[optB88-vdW] Cd3MgSSe3 (Cm), Ga-for-Mg substitution, substitution level 1/4: theoretical max. energy gap near E_F = 0.622 eV, theoretical energy gap between occupied and unoccupied states = 0.000 eV
[vdW-DF3-opt2] Al6MoZr (P4/mmm), neutral O interstitial defect, calculated in a cell of 32 atoms: N(E) within ~0.4 eV of E_F = 0.396 states/eV per atom
[optB88-vdW] Ni2LiSi (Fm-3m), (110) slab, 9.7 Å thick film: work function φ = 3.97 eV
[BLYP] Ag2Ba3 (R-3), Cs-for-Ba substitution (14-fold site), substitution level 1/18 (remark: doubtful: it includes the strain energy of another functional's geometry): substitution energy E_sub = 0.69 eV
[rSCAN] NbPd12Sn3 (P4/mmm), neutral Sn-on-Pd antisite (site 2 of 5), 32-atom cell, from the pure elements (remark: doubtful: it includes the strain energy of another functional's geometry): defect formation enthalpy ΔH_f = 2.25 eV
[HSEsol] ZnNb2Hf2 (I4/mmm): N(E) within ~0.2 eV of E_F = 0.758 states/eV per atom
[DFT-r2SCAN] MnCu4Se4 (I-42m), neutral interstitial Cu, calculated in a cell of 36 atoms: N(E) within ~0.4 eV of E_F = 0.450 states/eV per atom, spin polarisation in the vicinity of the Fermi level = 44.41 %, cell spin magnetic moment = 13.6 μB, largest single-site spin moment (m_max) = 3.913 μB
[DFT-HSE06] Ta3NbMo2 (P4/mmm), neutral Nb-on-Ta antisite (14-fold site), 24-atom cell, from the pure elements (remark: doubtful: it includes the strain energy of another functional's geometry): defect formation enthalpy ΔH_f = 0.07 eV
[DFT-PBEsol] Al3NiPt2Hf3 (P-62m), (10-10) slab, 18.3 Å thick film: surface energy γ = 2.27 J m⁻²
[DFT-HSE06] V3SrO8 (C2/m), (110) slab, 4.7 Å thick film: theoretical bandgap = 2.90 eV
[PET-OMat-S (machine-learned potential)] AlAgSr2 (P21/m) (remark: doubtful: it relaxed to a cell whose proportions differ from the given one's by over 8%): VRH shear modulus G = 9.26 GPa, VRH Young's modulus = 24.89 GPa, Voigt-Reuss-Hill Poisson ratio ν_VRH = 0.344, polycrystalline longitudinal elastic wave velocity v_l = 3.171 km s⁻¹, transverse elastic wave velocity in the polycrystal = 1.547 km s⁻¹, Θ_D (elastic) = 160.9 K
[DFT-PBEsol] Co2Pt2Ni3 (P-1): magnetic moment per atom = 0.90 Bohr magnetons per atom